DFT results

Q: What does PET-OMAD-S (machine-learned potential) give for InPd2Mg [P4/mmm]?
A: The bulk modulus is 115 GPa.

Q: What does SevenNet-l3i5 (machine-learned potential) give for CrNaF6 [Fm-3m]?
A: The bulk modulus is 21 GPa.

Q: What does PBEsol give for Bi2Ni2HfMg [I-42d]?
A: The bulk modulus is 98 GPa.

Q: What does PBEsol give for YScCu2O4 [P-3m1]?
A: The bulk modulus is 136 GPa.

Q: What does SevenNet-l3i5+D3(BJ) (machine-learned potential) give for RuGd7I12 [R-3]?
A: The bulk modulus is 22 GPa.

Task: estimate the PBEsol result for NbLaSi3 [P63/mmc].
Answer: bulk modulus 124 GPa

Q: What does MACE-MPA-0 (machine-learned potential) give for RhLiNa2H6 [Fm-3m]?
A: The bulk modulus is 44 GPa.

Q: What does MACE-MPA-0 (machine-learned potential) give for UPtGa [P-62m]?
A: The bulk modulus is 135 GPa.

Q: What does HSEsol give for AlWMoTa [I4/mmm]?
A: The bulk modulus is 216 GPa.

Task: estimate the HSE06 result for WRh2Al [P4/mmm].
Answer: bulk modulus 274 GPa

Task: estimate the HISS result for SnInNi2Co2Sb2 [Pmm2].
Answer: bulk modulus 135 GPa

Q: What does PBEsol give for SrBa2O3 [Fddd]?
A: The bulk modulus is 81 GPa.

Q: What does r²SCAN give for Ga4PdSr [Cmcm]?
A: The bulk modulus is 65 GPa.

Task: estimate the HSE06 result for Ir3V [P63/mmc].
Answer: bulk modulus 372 GPa

Q: What does MACE-MPA-0 (machine-learned potential) give for Fe2Co4SiGe3 [Pmm2]?
A: The bulk modulus is 173 GPa.

Task: estimate the PBEsol result for Zn6CdO7 [C2].
Answer: bulk modulus 138 GPa

Task: estimate the SevenNet-0 (machine-learned potential) result for CoIr3Ru [C2/m].
Answer: bulk modulus 325 GPa

Q: What does PBEsol give for ZnLaSi [F222]?
A: The bulk modulus is 83 GPa.

Task: estimate the HSE06 result for MnY2MgB [P4/mmm].
Answer: bulk modulus 62 GPa

Task: estimate the MACE-MPA-0 (machine-learned potential) result for Al2Cu3Ni [P3m1].
Answer: bulk modulus 120 GPa

Q: What does PBEsol give for NiIrTiSc [F-43m]?
A: The bulk modulus is 176 GPa.

Q: What does PBEsol give for InSc2Si2 [P4/mbm]?
A: The bulk modulus is 96 GPa.

Q: What does PBEsol give for InPt2Mg [I4/mmm]?
A: The bulk modulus is 158 GPa.

Task: estimate the SevenNet-l3i5 (machine-learned potential) result for SnGeSi2O8 [Pm].
Answer: bulk modulus 234 GPa

Q: What does PBEsol give for ScAsTe [Pnma]?
A: The bulk modulus is 78 GPa.

Task: estimate the MACE-MPA-0 (machine-learned potential) result for LaAuCu2 [R3m].
Answer: bulk modulus 79 GPa

Q: What does PBEsol give for TiSiC2 [P-4m2]?
A: The bulk modulus is 192 GPa.

Task: estimate the PET-MAD-S 1.6 (machine-learned potential) result for Ti2Zr5N7 [I4/mmm].
Answer: bulk modulus 217 GPa

Task: estimate the MACE-MPA-0+D3(BJ) (machine-learned potential) result for Sn3Ga12Sb6Te2S [Fmm2].
Answer: bulk modulus 49 GPa

Task: estimate the HSE06 result for Sn3CuAu2 [Cmcm].
Answer: bulk modulus 81 GPa

Q: What does PBEsol give for CoAl2Si2 [C2/m]?
A: The bulk modulus is 132 GPa.

Task: estimate the PET-OMat-S (machine-learned potential) result for Tl4C2Se5S [P1] (remark: doubtful: it relaxed to a cell whose proportions differ from the given one's by over 8%).
Answer: bulk modulus 6 GPa